{"compound": "ZrSnO4", "space_group": "Cmmm, orthorhombic", "method": "DFT-r2SCAN", "modulus of rigidity (G) [GPa]": 98, "modulus of elasticity [GPa]": 254}
{"compound": "BaGa2B2O7", "space_group": "Cmcm, orthorhombic", "method": "DFT-HSE06", "theoretical smallest valence-to-conduction band separation at the same k-point [eV]": 6.12}
{"compound": "MnPd3", "space_group": "P4/mmm, tetragonal", "method": "DFT-r2SCAN", "formation enthalpy [eV atom⁻¹]": -0.33}
{"compound": "orthorhombic Bi2SiO5", "space_group": "Cmc2_1, orthorhombic", "system": "V_Si^0", "method": "DFT-r2SCAN", "change in total supercell magnetisation on introducing a vacancy [Bohr magnetons]": 2}
{"compound": "ordered Mg0.2Cd0.8Se", "space_group": "I-4, tetragonal", "method": "r2SCAN+rVV10", "B0 [GPa]": 53}
{"compound": "YAlO3", "space_group": "Pnma, orthorhombic", "method": "DFT-HSE06", "theoretical smallest valence-to-conduction band separation at the same k-point [eV]": 7.35}
{"compound": "Nd5Ir2O12", "space_group": "C2/m, monoclinic", "method": "DFT-r2SCAN", "elongation of the crystal's equilibrium form": 1.13, "flatness of the equilibrium crystal shape": 1.23, "dominant facet family's share of the equilibrium crystal shape (ECS) area [%]": 46, "Wulff-averaged surface energy [J/m^2]": 1.12, "ΔEf (5 nm particle) [eV atom⁻¹]": -2.621, "Wulff crystal sphericity": 0.88}
{"compound": "Ti5CuSn3", "space_group": "P6_3/mcm, hexagonal", "method": "DFT-r2SCAN", "average volume per atom [Å³ per atom]": 17.8}